| Compound | Symmetry | System | Method | Remark | net magnetization [Bohr magnetons per atom] |
|---|---|---|---|---|---|
| MnCo₄Ge₆ (001) | I-42m | 12.8 Å film | HISS | - | 0.63 |
| MgCu₂Zn₃O₆ | P31m | - | PBEsol | - | 0.16 |
| CoIr₂Ni₃GeSi₅ | Pmm2 | - | PBEsol | - | 0.04 |
| FeCo₃Pd₂ (10-10) | P-3m1 | 4.5 Å film | r2SCAN | - | 1.59 |
| Mn₄Al₃ | - | (001) slab, about 10 Å thick ({100} on the underlying cubic axes), with Cd for the outermost Al | PBEsol | - | 0.12 |
| TaNbWVS₈ | Pmm2 | - | r2SCAN+D3(BJ) | doubtful | 0.20 |
| Ba2PrSbO6 | R-3 | - | PBEsol+SOC | - | 0.20 |
| Ca2CrSbO6 | P21/c | (010) surface, 11.0 Å film | HSE12s | - | 0.20 |